DFT results

When the Hf2CBi(11-20) surface (P6_3/mmc, hexagonal) (5.1 Å thick film) is calculated with AM05, the calculated energy gap is 0.00 eV.
When the (11-20) surface of Ba2Pt (R-3m) (13.5 Å film) is calculated with GGA-PBEsol, the surface formation energy is 0.56 J/m2.
When a Sn substitutional on Al in AlGaCu2Te4 (I-4, tetragonal) (1/4 substitution) is calculated with HSE (remark: doubtful: it includes the strain energy of another functional's geometry), the energy of substitution is 1.79 eV.
When a Mo substitutional on Zr in Cu5Zr (P6/mmm, hexagonal) (1/6 substitution) is calculated with optB88-vdW (remark: doubtful: it includes the strain energy of another functional's geometry), the energy of substitution is 2.69 eV.
When the RuTi3(010) surface (Immm, orthorhombic) (4.4 Å thick film) is calculated with r²SCAN, the surface formation energy is 2.14 J/m2.
When a neutral N vacancy (next to 1 In and 5 Sc) in In3Sc4YN8 (C2/m, monoclinic) (32-atom supercell, referenced to the pure elements) is calculated with SevenNet-l3i5+D3(BJ) (machine-learned potential), the E_form is 3.34 eV.
When a (100) film of Mg2TaN3 (about 10 Å thick ({11-20} on the underlying hexagonal axes), with Cd for the outermost Mg) is calculated with r²SCAN, the VBM depth below vacuum is 5.06 eV.
When the (100) surface of Hf2Zn2Ga (P4/mbm) (9.6 Å film) is calculated with r²SCAN, the electron work function is 3.67 eV.
We ran GGA-PBEsol on the K2SbBr5(001) surface (C2, monoclinic) (15.7 Å thick film) and found that its calculated lowest direct band-gap energy E_dir is 1.548 eV.
We ran r²SCAN on the Cu2GeSe2Te(100) surface (Imm2, orthorhombic) (8.1 Å thick film) and found that its VBM depth below vacuum is 4.97 eV.
When the AuCaSrN(110) surface (Cmcm, orthorhombic) (10.8 Å thick film) is calculated with rMS-RPBEl, the EA is 2.05 eV.
We ran GGA-PBEsol on Ga2ScY3Se6 (Cm, monoclinic) and found that its isotropic aggregate VP is 4.168 km/s, its transverse wave speed cT in a polycrystalline solid is 2.368 km/s and its elastic-constant Debye temperature TD is 275.2 K.